Computed values

- MoOCl(NH<sub>2</sub>)⁺ formation from gas-phase MoO<sub>2</sub>Cl(NH<sub>2</sub>) (e⁻ + MoO<sub>2</sub>Cl(NH<sub>2</sub>) → MoOCl(NH<sub>2</sub>)⁺ + O + 2e⁻): ωB97M-V//ωB97X-D3(BJ) (remark: not checked against measurements) reaction threshold energy from thermochemistry at 0 K 14.34 eV
- isolated neutral Be–Be diatomic system, lowest state found, referenced to the free atoms: scalar-relativistic ωB97M-V (remark: not checked against measurements) interaction energy at a separation of 1.2 Å 6.717 eV, interaction energy at a separation of 1.3 Å 4.943 eV, interaction energy at a separation of 1.4 Å 3.705 eV, interaction energy at a separation of 1.5 Å 2.824 eV, interaction energy at a separation of 1.6 Å 2.038 eV, interaction energy at a separation of 1.8 Å 1.067 eV